Computed values

| compound | space group | system | method | distance between Nb and its 4 nearest O neighbours [Å] | radial force constant k_r between Nb and each of its 4 nearest O neighbours [eV/Å²] |
|---|---|---|---|---|---|
| wurtzite zinc oxide | P6₃mc | substitutional Nb impurity at the Zn site, charge +3 | HSE06 | 1.86 | 23.2 |